compound	space group	theory	computed smallest valence-to-conduction band gap at the same k-point [eV]	observed
Mg4CuGaO6	P2/m	LDA	0.592	-
zinc(II) sulfide	No. 181	r²SCAN+D3(BJ)	2.494	ZnS (β, F-43m): band gap = 3.6 eV (0 K)